DFT results

| Crystal | Space group | Case | Functional | Remark | Result |
|---|---|---|---|---|---|
| Cs₂MnTe₂ | C2/c, No. 15 | Cu-on-Mn substitution (Cu_Mn), 1/6 substitution | r²SCAN+rVV10 | - | net spin magnetisation per cell 4 μ_B; largest atomic spin magnetic moment 4.346 μ_B |
| ordered Ge₁.₅Si₁.₅N₄ | Pm, No. 6 | neutral Si monovacancy (V_Si) (site 1 of 3), 28-atom simulation cell | mBJ | - | net spin magnetisation per cell 4 μ_B; largest atomic spin magnetic moment 0.619 μ_B |
| Zr₂TiSiO₈ | I-4m2, No. 119 | vanadium-on-Zr substitution (site 1 of 2), 1/6 substitution | PBE | doubtful | net spin magnetisation per cell 0.998 μ_B |
| Ga₃Te₂Se | C2/m, No. 12 | Cd-on-Ga substitution (Cd_Ga) (next to 1 Ga, 2 Se and 1 Te), 1/18 substitution | PBE+D3(BJ) | doubtful | net spin magnetisation per cell 0.250 μ_B; largest atomic spin magnetic moment 0.027 μ_B |
| tetragonal BaTiO₃ | - | neutral Ba monovacancy (V_Ba), 30-atom simulation cell | HSEsol | doubtful | net spin magnetisation per cell 2 μ_B |
| KBe₂BO₃F₂ | R32, No. 155 | Si-on-B substitution (Si_B), 1/4 substitution | PBEsol | - | net spin magnetisation per cell 1 μ_B; largest atomic spin magnetic moment 0.256 μ_B |
| CdZn₃S₂Se₂ | Cm, No. 8 | Cu-on-Zn substitution (Cu_Zn) (next to 4 Se), biaxially strained by +2.4% in the ordered crystal's own (11-20) plane, 1 out of 12 | PBEsol | doubtful | net spin magnetisation per cell 0.098 μ_B; largest atomic spin magnetic moment 0.031 μ_B |
| YSc₂N₃ | P-3m1, No. 164 | C-on-N substitution (C_N) (site 3 of 3), 16.7% C doping | SCAN | doubtful | net spin magnetisation per cell 0.109 μ_B; largest atomic spin magnetic moment 0.045 μ_B |
| YAl₃N₄ | Cm, No. 8 | C-on-N substitution (C_N) (site 3 of 8), 6.25% C doping | LDA | - | net spin magnetisation per cell 1 μ_B; largest atomic spin magnetic moment 0.625 μ_B |
| Si₂GeN₄ | P2₁/m, No. 11 | C-on-N substitution (C_N) (site 3 of 4), 1/16 substitution | PBE+D3(BJ) | - | net spin magnetisation per cell 1 μ_B; largest atomic spin magnetic moment 0.734 μ_B |
| ZrO2 | P42/nmc | Nb substituting for Zr, 1 in 8 | LDA | - | net spin magnetisation per cell 0.971 μ_B; largest atomic spin magnetic moment 0.407 μ_B |
| cubic InN | - | Mn-on-In substitution (Mn_In), 1/16 substitution | PBEsol | - | net spin magnetisation per cell 3.928 μ_B; largest atomic spin magnetic moment 3.167 μ_B |